Simulation summary

Crystal, Symmetry, Functional, Real part of the dielectric constant at a wavelength of 633 nm, Im(ε) at 633 nm
La3Mg2Pd4, C2/m, r2SCAN, -3.7, 12
Hf3CoRu2, P4/mmm, r2SCAN, 8.7, 19
Rh5Ga2Ge, Pbam, r2SCAN, -0.53, 33
Mg15Ga, P-6m2, r2SCAN, -34, 11
Ni4Cu9Al11, Cmmm, r2SCAN, -5.9, 35
SrAu12, I4/mmm, r2SCAN, -10, 9.1
Nb3Au, Pm-3n, r2SCAN, -7.3, 32
Ni2AuSi4, R-3m, r2SCAN, 8.3, 17
La3MgO, Imm2, r2SCAN+rVV10, -7.6, 17
SrCaPt2Ga4, Amm2, r2SCAN, -5.6, 16
GdMgPt, P-62m, r2SCAN, -3.6, 20
Ba2YAg3Bi4, P-4m2, r2SCAN+rVV10, 5.6, 14
LaMgGeSi, I41/amd, r2SCAN, 5.5, 21
ZrNi15Si4, P4/mmm, r2SCAN, -10, 32
Y3Bi2As, I4/mmm, r2SCAN+rVV10, 9.2, 12
PtAu, Cmmm, r2SCAN, -14, 17